Relaxed structures from a DFT study of a free-standing (010) film of 6 cation layers cut from antipolar orthorhombic (Pbca) Hf0.5Zr0.5O2; indexed on a 10.0 × 5.2 × 5.1 Å cell, Hf and Zr in alternate planes, at -3% biaxial strain, bare

They can include metastable forms, forms that only their symmetry keeps from distorting, and reference structures, such as a clean host or a free molecule. Many lattices were held, and may come from another functional. Learned potentials proposed many of the starting structures, and made any amorphous part.

A film (12 Hf, 48 O and 12 Zr atoms), relaxed in r2SCAN+rVV10:
72
Lattice="4.9115 0 0 0 9.722 0 0 0 29.7" pbc="T T F"
O 2.47 4.873 7.02
O 2.457 9.685 7.018
O 0.338 2.5 7.259
O 0.275 7.303 7.256
Zr 3.77 3.706 7.941
Zr 3.753 8.536 7.964
Hf 1.393 1.144 8.244
Hf 1.371 5.998 8.263
O 3.025 2.143 8.828
O 2.962 7.019 8.9
O 0.061 4.694 9.235
O 0.063 9.572 9.205
O 2.511 4.684 9.659
O 2.516 9.547 9.661
O 0.613 6.966 10.136
O 0.745 2.05 10.162
Zr 3.759 1.156 10.631
Zr 3.743 5.998 10.675
Hf 1.344 3.741 11.023
Hf 1.296 8.625 11.01
O 3.376 2.937 11.41
O 3.107 7.724 11.52
O 0.021 0.215 12.064
O 0.016 4.98 12.127
O 2.463 5.215 12.222
O 2.461 0.323 12.285
O 0.673 7.69 12.857
O 1.405 2.929 12.952
Zr 3.592 3.733 13.346
Zr 3.67 8.622 13.337
Hf 1.157 1.11 13.723
Hf 1.217 5.961 13.7
O 4.039 1.917 14.093
O 3.119 6.865 14.177
O 4.878 4.617 14.774
O 2.392 9.452 14.822
O 2.419 4.579 14.932
O 4.872 9.463 14.926
O 1.638 1.989 15.566
O 0.695 6.851 15.567
Zr 3.617 1.105 16.009
Zr 3.643 5.984 16.003
Hf 1.138 3.756 16.39
Hf 1.213 8.606 16.397
O 4.119 2.897 16.792
O 3.135 7.75 16.831
O 0.006 0.285 17.466
O 2.345 5.15 17.464
O 2.443 0.254 17.631
O 4.822 5.108 17.624
O 1.693 2.85 18.216
O 0.652 7.711 18.233
Zr 3.591 3.75 18.683
Zr 3.668 8.61 18.697
Hf 1.226 1.098 19.087
Hf 1.121 5.956 19.086
O 4.283 2.045 19.563
O 2.968 6.905 19.576
O 2.327 4.596 20.14
O 0.02 9.466 20.145
O 4.778 4.65 20.201
O 2.476 9.511 20.21
O 1.837 1.946 21.051
O 0.501 6.805 21.058
Zr 3.879 1.165 21.448
Zr 3.374 6.023 21.451
Hf 1.128 3.709 21.607
Hf 1.211 8.567 21.613
O 4.35 2.887 22.276
O 2.899 7.743 22.283
O 0.108 0.053 22.682
O 2.228 4.913 22.681

A film (12 Hf, 48 O and 12 Zr atoms), relaxed in r2SCAN+rVV10:
72
Lattice="4.9115 0 0 0 9.722 0 0 0 29.7" pbc="T T F"
O 2.512 4.884 7.006
O 2.493 9.693 7.005
O 0.379 2.511 7.246
O 0.315 7.312 7.249
Zr 3.808 3.713 7.927
Zr 3.788 8.545 7.952
Hf 1.429 1.151 8.232
Hf 1.412 6.005 8.251
O 3.065 2.148 8.813
O 3.003 7.026 8.891
O 0.101 4.701 9.222
O 0.1 9.578 9.192
O 2.552 4.689 9.64
O 2.554 9.552 9.648
O 0.783 2.055 10.146
O 0.66 6.968 10.134
Zr 3.798 1.16 10.619
Zr 3.784 6.002 10.661
Hf 1.382 3.749 11.004
Hf 1.345 8.628 11.002
O 3.415 2.944 11.393
O 3.16 7.731 11.512
O 0.065 0.214 12.047
O 0.061 4.993 12.115
O 2.508 5.217 12.205
O 2.506 0.331 12.269
O 1.426 2.936 12.926
O 0.741 7.707 12.869
Zr 3.644 3.731 13.331
Zr 3.723 8.63 13.325
Hf 1.197 1.12 13.706
Hf 1.278 5.961 13.685
O 4.067 1.911 14.066
O 3.206 6.857 14.153
O 0.01 4.63 14.765
O 2.433 9.442 14.797
O 2.47 4.572 14.905
O 0.011 9.482 14.941
O 1.68 2.012 15.519
O 0.847 6.808 15.598
Zr 3.647 1.104 16.009
Zr 3.698 5.986 15.988
Hf 1.181 3.771 16.369
Hf 1.295 8.603 16.363
O 3.432 7.818 16.742
O 4.174 2.876 16.783
O 2.384 5.193 17.44
O 2.408 0.358 17.505
O 4.881 0.128 17.577
O 4.857 5.07 17.654
O 1.734 2.847 18.157
O 1.452 7.785 18.283
Zr 3.571 3.749 18.698
Zr 3.555 8.589 18.691
Hf 1.143 1.122 19.026
Hf 1.109 6.007 19.071
O 4.278 2.083 19.533
O 4.134 6.883 19.537
O 2.343 4.666 20.055
O 2.362 9.516 20.058
O 4.82 4.718 20.504
O 4.834 9.57 20.463
O 1.92 2.141 20.77
O 1.842 6.981 20.858
Zr 3.51 1.135 21.48
Zr 3.487 6.006 21.504
Hf 1.143 3.678 21.678
Hf 1.122 8.569 21.704
O 4.602 2.502 22.419
O 4.529 7.436 22.421
O 2.353 0.023 22.691
O 2.372 4.824 22.695
